DFT results

Q: What does r2SCAN give for In2GaAl2N5 in R3m (uniaxially strained by -1% along [1-100])?
A: The ⟨ε⊥⟩ is 0.268 %.

Q: What does r2SCAN give for SnSiC in P-3m1 (uniaxially strained by +3% along [1-100])?
A: The ⟨ε⊥⟩ is -0.461 %.

Q: What does r2SCAN give for YSi2 in P6/mmm (+0.8% uniaxial strain along [0001])?
A: The ⟨ε⊥⟩ is -0.151 %.

Task: estimate the r2SCAN result for Ga4P2AsSb in P3m1 (+1% uniaxial strain along [1-100]).
Answer: ⟨ε⊥⟩ -0.224 %

Q: What does r2SCAN give for B11 TiAu in P4/nmm (+0.8% uniaxial strain along [001])?
A: The ⟨ε⊥⟩ is -0.298 %.

Q: What does r2SCAN give for CdS in P42/mnm (-1.2% uniaxial strain along [110])?
A: The ⟨ε⊥⟩ is 0.384 %.

Task: estimate the r²SCAN+D3(BJ) result for 2H-SnS2 in P-3m1 (uniaxially strained by +0.8% along [11-20]).
Answer: ⟨ε⊥⟩ -0.214 %

Q: What does r2SCAN give for Ga2Sb in P63/mmc (uniaxially strained by -1.2% along [0001])?
A: The ⟨ε⊥⟩ is 0.467 %.

Q: What does r2SCAN give for Hg2Mg4SeTe5 in P3m1 (uniaxially strained by -1.6% along [11-20])?
A: The ⟨ε⊥⟩ is 0.533 %.

Task: estimate the r²SCAN+D3(BJ) result for InGa7Se6S2 in P3m1 (-1% uniaxial strain along [11-20]).
Answer: ⟨ε⊥⟩ 0.215 %

Task: estimate the r²SCAN+D3(BJ) result for CrSiTe3 in R-3 (uniaxially strained by +1.6% along [1-100]).
Answer: ⟨ε⊥⟩ -0.427 %

Q: What does r2SCAN give for YHf2N3 in P-3m1 (uniaxially strained by +1% along [0001])?
A: The ⟨ε⊥⟩ is -0.232 %.

Task: estimate the r2SCAN result for AcSBr in P4/nmm (uniaxially strained by -1.2% along [001]).
Answer: ⟨ε⊥⟩ 0.252 %

Task: estimate the r2SCAN result for Hf2ZrCN2 in P3m1 (uniaxially strained by -1.5% along [11-20]).
Answer: ⟨ε⊥⟩ 0.341 %

Task: estimate the r2SCAN result for KLaS2 in R-3m (+1.5% uniaxial strain along [1-100]).
Answer: ⟨ε⊥⟩ -0.400 %

Q: What does PBEsol give for D019 Fe3Ga in P63/mmc (+1.6% uniaxial strain along [0001])?
A: The ⟨ε⊥⟩ is -0.304 %.

Task: estimate the HSE06 result for LuScB2O6 in R-3 (uniaxially strained by +0.5% along [0001]).
Answer: ⟨ε⊥⟩ -0.120 %

Q: What does r2SCAN give for Ge5Si in P3m1 (uniaxially strained by -0.8% along [0001])?
A: The ⟨ε⊥⟩ is 0.113 %.

Task: estimate the r2SCAN result for Ga3NP2 in I-4m2 (uniaxially strained by -2% along [001]).
Answer: ⟨ε⊥⟩ 0.636 %

Task: estimate the r2SCAN result for SnGe3 in P3m1 (uniaxially strained by -1% along [11-20]).
Answer: ⟨ε⊥⟩ 0.194 %

Q: What does r²SCAN+rVV10 give for W2CrSe4Te2 in P3m1 (uniaxially strained by -3.6% along [0001]) (remark: not the ground state; doubtful)?
A: The ⟨ε⊥⟩ is 0.205 %.

Task: estimate the r2SCAN result for In3Al2P2Sb3 in R3m (uniaxially strained by +1.5% along [1-100]).
Answer: ⟨ε⊥⟩ -0.413 %

Q: What does r2SCAN give for SrCaZrPbO6 in R3 (-1.6% uniaxial strain along [1-100])?
A: The ⟨ε⊥⟩ is 0.549 %.

Q: What does HSE06 give for Cd5S3Te2 in I-4m2 (uniaxially strained by -2.25% along [001])?
A: The ⟨ε⊥⟩ is 0.894 %.

Task: estimate the r2SCAN result for La3In2Ga in P-3m1 (uniaxially strained by -1.5% along [11-20]).
Answer: ⟨ε⊥⟩ 0.496 %

Task: estimate the r2SCAN result for hexagonal Y2O3 in P-3m1 (uniaxially strained by +0.75% along [1-100]).
Answer: ⟨ε⊥⟩ -0.318 %

Task: estimate the r2SCAN result for Sn2PbSi in I-42d (uniaxially strained by +1% along [110]).
Answer: ⟨ε⊥⟩ -0.253 %

Q: What does r2SCAN give for w-BN (uniaxially strained by -3% along [11-20])?
A: The ⟨ε⊥⟩ is 0.275 %.

Q: What does r2SCAN give for Ba2IrZnN in P4/mmm (-2% uniaxial strain along [110])?
A: The ⟨ε⊥⟩ is 0.709 %.

Task: estimate the r2SCAN result for alpha-BeO (uniaxially strained by +3.6% along [1-100]).
Answer: ⟨ε⊥⟩ -0.628 %

Task: estimate the r2SCAN result for InAlP2 in P3m1 (uniaxially strained by -1.5% along [0001]).
Answer: ⟨ε⊥⟩ 0.320 %

Q: What does r2SCAN give for Al3PAs2 in P3m1 (uniaxially strained by -1% along [1-100])?
A: The ⟨ε⊥⟩ is 0.247 %.